compound	space group	case	method	interstitial Ag migration barrier along the lowest-energy path [eV]
ordered Hg₀.₂₅Cd₀.₇₅Te	I-42m, no. 121	ion: Ag, by: interstitial, directions: 1	r2SCAN+rVV10 (on a learned potential's structures, which DFT didn't relax again where its forces were small, with any size correction from that potential's own relaxations)	0.14